DFT results

polar Pca2₁ Hf<sub>0.5</sub>Zr<sub>0.5</sub>O<sub>2</sub> with cation-site fractions of 12.5% Lu and 12.5% Ta (zero stress, single Hf<sub>12</sub>Zr<sub>12</sub>Lu<sub>4</sub>Ta<sub>4</sub>O<sub>64</sub> SQS, homogeneous polarization switching via the tetragonal phase) was studied in r²SCAN+rVV10 (remark: this method missed its lab check; real films switch at far lower fields), where its intrinsic coercive field from the path's steepest slope (forward) equals 12.7 MV/cm and its intrinsic coercive field from the path's steepest slope (backward) equals 13.5 MV/cm.
Within DFT-r2SCAN, the recoil ejection of F from the surface of Si(100)(2×1) with Cl–Si–Si–Cl dimers after replacement of Cl by F to a coverage of 6.8 × 10¹⁴ atoms/cm² (1.18 nm² slab at 0 K, outermost F launched along the outward normal, 1 bond to substrate Si) (remark: Bader's method divides the host's own bonds unreliably) is found to have a mean Bader charge of the Si bonded to it (before the kick) of 0.82 e.
An O atom (bonded to 3 In and 1 Zn; 2.64 Å from the defect) at interstitial H (charge -1; as a hydroxyl; nearest metals Zn at 2.3 Å, In at 2.5 Å, In at 2.6 Å, In at 2.6 Å and In at 2.8 Å) in amorphous 4:1:1 indium-gallium-zinc oxide was studied in DFT-r2SCAN (remark: such values missed their lab check; a learned potential made the glass; it may ionize in a larger cell; metals trap two of the electrons, and in HSE06 such forms are almost never as stable as charge +1), where its quadrupole coupling C_Q of ¹⁷O equals 3.05 MHz and its field-gradient asymmetry η equals 0.60.
Within B3LYP-D4/C-PCM, the breaking in water of the silicon–oxygen bond of Si(OSiH<sub>3</sub>)F<sub>2</sub>-OSiH<sub>3</sub>, a cluster mimicking SiO<sub>2</sub>, by NH<sub>2</sub>OH binding through its own oxygen (extra explicit waters: 3, etchant: 1 M, mechanism: associative) (remark: this method missed its lab check) is found to have a Gibbs energy rise at 25 °C (between the two points that set ωB97M-V's barrier) of 53.0 kJ/mol.
Within LAK on r²SCAN geometries, an O atom (bonded to 4 Ga; 3.33 Å from the defect) at an O vacancy (charge 0; the missing O was bonded to 3 Ga; nearest metals Ga at 1.3 Å, Ga at 1.7 Å, Ga at 2.4 Å, Ga at 3.3 Å and Ga at 3.7 Å) in amorphous Ga<sub>2</sub>O<sub>3</sub> (remark: such values missed their lab check; a learned potential made the glass) is found to have a quadrupole coupling C_Q of ¹⁷O of 2.21 MHz.
Within PBE0-D3(BJ)/SMD//B3LYP-D4, the reaction HF + Mo(O)<sub>2</sub>(OH)(OMo(O)<sub>2</sub>(OH)) → Mo(O)<sub>2</sub>F(OH) + Mo(O)<sub>2</sub>(OH)<sub>2</sub> in aqueous solution (un-ionized molecules at 1 M in pure water, without explicit solvation) (remark: checked against only a few measurements; the continuum hydrates HF too weakly) is found to have a Gibbs energy of reaction at 25 °C of -8.4 kJ/mol.
An ordered monolayer of the carboxylic acid C9H18O2 (R-COOH → RCOO* + ½ H2, R = octyl) on clean Ru(0001) (areal density 5.29 nm⁻², 1-molecule supercell) was studied in BEEF-vdW on rev-vdW-DF2 geometries (remark: not checked against measurements), where its reaction energy per molecule (from the uncoated surface and the gas, negative if favourable) equals -1.42 eV and its work function of the uncoated surface equals 5.23 eV.
Within RPBE//rev-vdW-DF2, CH<sub>3</sub>C(CH<sub>3</sub>)NH* → CH<sub>3</sub>C(CH<sub>3</sub>)N* + H* on the Si-terminated Mo<sub>3</sub>Si(110) surface (remark: not checked against measurements) is found to have a reaction energy (each species adsorbed separately) of -0.12 eV.
an intermediate of the gas-phase ligand exchange Rh(C2H4)2(acac) + Al(CH3)3 → Rh(C2H4)2(CH3) + Al(acac)(CH3)2 (singlet, with both the old and the new bonds; acac: acetylacetonate) was studied in ωB97X-D3(BJ), where its Rh-O distance (bond that the reaction breaks) equals 2.09 Å, its Rh-O Mayer bond order (bond that the reaction breaks) equals 0.28, its Al-C distance (bond that the reaction breaks) equals 2.25 Å, its Al-C Mayer bond order (bond that the reaction breaks) equals 0.44, its Rh-C distance (bond that the reaction forms) equals 2.13 Å and its Rh-C Mayer bond order (bond that the reaction forms) equals 0.70.
gaseous FeBr(CO)3⁺ (quintet, cation of: bromotricarbonyliron) was studied in ωB97X-D3(BJ), where its lowest Hirshfeld spin population on one carbonyl ligand equals 0.05 and its highest Hirshfeld spin population on one carbonyl ligand equals 0.06.
Within PBE0-D3(BJ), gaseous Al(CH3CH(CH2)CH3)2Cp is found to have a shortest Al-C distance (centre to ligand) of 1.982 Å, a longest Al-C distance (centre to ligand) of 2.323 Å, an intrinsic atomic orbital charge on the central Al of 1.10 e and a Bader charge on the central Al of 2.31 e.
MoOF4 adsorbed on Mo(110) precovered with 8.0 O per nm² (1.12 nm² cell) was studied in RPBE//rev-vdW-DF2 (remark: the same calculation in rev-vdW-DF2 missed its lab check on clean surfaces; the layer rearranges into a higher form than its reference, and a lower one may exist; it may split as it lands), where its change in adsorption energy from the clean surface (positive if weaker) equals 1.56 eV.